GGA-PBE run on Mg2Cu5 in I4/mmm finished: density of states within about 0.2 eV of the Fermi level = 0.323 states/eV per atom
GGA-PBEsol run on NaCu4Sb2 in R-3m (remark: doubtful: it includes the strain energy of another functional's geometry) finished: formation energy = -0.09 eV per atom
PBE+D3(BJ) run on CuPt-ordered GaAlAs2 in R3m, ε_[1-100] = +1.5%, uniaxial finished: volume = 23.0 Å³ per atom
WC run on hexagonal close-packed palladium finished: density of states within about 0.2 eV of the Fermi level = 2.455 states/eV per atom, mean Fermi velocity = 2.369 10⁵ m/s
GGA-PBEsol run on Cd3Se2Te in Cmc21, +1% biaxial strain in the (010) plane finished: longest distance from Cd to its first shell of neighbours = 2.813 Å, strain normal to the (010) plane = -0.858 %
rigid-ion Morse (force field) run on BaCaTi2O6 in P4/mmm, under biaxial strain of -2.4% in the (110) plane finished: energy relative to the unstrained cell = 16.31 meV/atom, mean in-plane stress, positive in tension = -9.312 GPa
WC run on Pd4AuAgSn4 in Pm finished: calculated band gap = 0.00 eV
GGA-PBE run on Mn2STe in Pm, -0.75% uniaxial strain along [100] (remark: doubtful: the gap is so narrow that the bands may be inverted) finished: hole mass (harmonic mean over directions) = 0.750 m_e
GGA-PBEsol run on CdZn2Te3 in P6_3mc finished: mean electron effective mass = 0.07 electron masses
PET-OMAD-S (machine-learned potential) run on ferroelectric orthorhombic zirconium(IV) oxide, under biaxial strain of -1% in the (001) plane finished: lowest optical phonon at the zone centre (negative if imaginary) = 114.4 cm⁻¹
r2SCAN meta-GGA run on BeGeCTe in I2_12_12_1 (remark: doubtful) finished: density of states within about 0.2 eV of the Fermi level = 0.086 states/eV per atom
GGA-PBEsol run on Zr2SiPb in Pmn2_1, ε_[010] = -1%, uniaxial finished: calculated band gap = 0.00 eV
HSE06@PBE run on WMo3Se8 in Pmm2, under biaxial strain of -0.75% in the (010) plane finished: calculated smallest direct gap = 1.539 eV
r2SCAN+D3(BJ) run on Bi2Sb4Te9 in P-3m1, under biaxial strain of -4.5% in the (0001) plane finished: strain normal to the (0001) plane = 4.940 %
Stillinger-Weber (force field) run on CdHgZn3S5 in R3m, under biaxial strain of -1.6% in the (0001) plane finished: energy relative to the unstrained cell = 4.805 meV/atom, mean in-plane stress, positive in tension = -2.142 GPa
HSE06 hybrid DFT run on Zn7S6Se in Imm2, under biaxial strain of -1.5% in the (001) plane finished: calculated smallest direct gap = 2.996 eV
AM05 run on Mn3Fe3GaBi in P-6m2, ε_[0001] = -2%, uniaxial finished: net magnetic moment = 1.48 μB per atom
PBE+D3(BJ) run on In3GaTe4 in P3m1, (0001)-plane biaxial strain: +2%, cell clamped out of plane finished: energy relative to the unstrained cell = 5.254 meV/atom, mean in-plane stress, positive in tension = 1.218 GPa
PBE+D3(BJ) run on R-manganese(IV) oxide (remark: not the ground state) finished: lattice constant a = 9.019 Å, lattice constant b = 2.867 Å, lattice constant c = 4.667 Å, density = 4.785 g/cm³, mean distance to the nearest neighbour = 1.896 Å, shortest distance from Mn to another atom = 1.891 Å [experiment: a = 4.5, c = 9.3 Å (ramsdellite, approximate, rounded value, on the paper's own axes), density 4.84 g/cm³ (ramsdellite, calculated from X-ray cell)]
PET-OMat-S (machine-learned potential) run on GeSi5 in P3m1 finished: volume = 20.9 Å³ per atom
GGA-PBEsol run on Hf3Zr3O2 in C2 finished: density of states within about 0.2 eV of the Fermi level = 0.652 states/eV per atom
SevenNet-0 (machine-learned potential) run on Zn3HgTe4 in P-43m, at a pressure of 2 GPa finished: volume = 29.9 Å³ per atom
GGA-PBEsol run on K5AuAs2 in P6_3/mmc, under biaxial strain of +0.8% in the (10-10) plane (remark: doubtful) finished: hole mass (harmonic mean over directions) = 2.343 m_e
GGA-PBE run on InAlPSb in Pmm2, -1% biaxial strain in the (001) plane finished: volume = 27.5 Å³ per atom